First-principles data

PBEsol on HSE06 geometries run on gallium(III) nitride, gallium on the nitrogen site (GaN), charge 0, spin 1, about C3v symmetry, nucleus: Ga with 4 N at 1.95 to 1.96 Å, 3.73 Å from the atom with the most spin, mean of 3 alike finished: quadrupole coupling eQVzz/h of ⁶⁹Ga = 3.51 MHz, net spin on the atom (in its Voronoi cell) = 0.001 electrons
HSE06 run on InGaZnO4 (P2/m), Pt on Ga's site, Ga and Zn ordered in rows, charge 0, spin 1/2, about Cs symmetry, nucleus: Ga with 5 O at 1.88 to 2.14 Å, 5.46 Å from the atom with the most spin finished: quadrupole coupling eQVzz/h of ⁶⁹Ga = 7.11 MHz, field-gradient asymmetry η = 0.43, net spin on the atom (in its Voronoi cell) = 0.001 electrons
PBEsol on HSE06 geometries run on β-gallia (C2/m, #12), copper dopant on a gallium site (CuGa), charge -1, spin 1/2, on the Ga site with 6 O at a mean 2.00 Å, about C1 symmetry, nucleus: Ga with 4 O at 1.82 to 1.88 Å, 3.32 Å from the atom with the most spin, mean of 2 alike finished: quadrupole coupling eQVzz/h of ⁶⁹Ga = 16.5 MHz, net spin on the atom (in its Voronoi cell) = 0.005 electrons